At the HSE06 level, the Si_{Al}–N_{O} pair in theta-aluminium oxide (charge +1, spin 1/2, on the Al site with 4 O at a mean 1.77 Å and the O site with 3 Al at a mean 1.79 Å, about C1 symmetry) shows a summed spin population Σρ(Al) of -0.01 electrons, a summed spin population Σρ(N) of 0.83 electrons, a summed spin population Σρ(O) of 0.17 electrons and a summed spin population Σρ(Si) of 0.01 electrons.